Simulation summary

| compound | space group | method | colour parameter L* | a* coordinate in CIELAB color space | CIE b* | CIELAB chroma C* |
|---|---|---|---|---|---|---|
| Ti4Sn2C | I4/mmm | DFT (r2SCAN) | 73 | 1 | -3 | 3 |
| La3Au2Al4 | C2/m | DFT (r2SCAN) | 79 | 0.00 | 4 | 4 |
| TaNbAl6 | P4/mmm | DFT (r2SCAN) | 78 | 2 | -2 | 3 |
| Ba2Ag4Zn3In | P-4m2 | DFT (r2SCAN) | 89 | -3 | 3 | 4 |
| ScCo2RhB | P4/mmm | DFT (r2SCAN) | 78 | 2 | 3 | 4 |
| Ti3Co2 | P4/mmm | DFT (r2SCAN) | 75 | 1 | -4 | 4 |
| Y2GaSb | Cmcm | r2SCAN+rVV10 | 71 | -2 | 3 | 3 |
| NbIn2 | P4/mmm | DFT (r2SCAN) | 74 | 0.00 | -3 | 3 |
| CaLaAgSi3 | Fmmm | DFT (r2SCAN) | 73 | -4 | 3 | 5 |
| Ni8RuS8 | Fm-3m | DFT (r2SCAN) | 80 | -1 | 0.00 | 1 |
| MoGaAl | P-1 | DFT (r2SCAN) | 76 | -2 | 4 | 4 |
| Sr2Pd6GaSi | C2/m | DFT (r2SCAN) | 76 | 1 | -4 | 4 |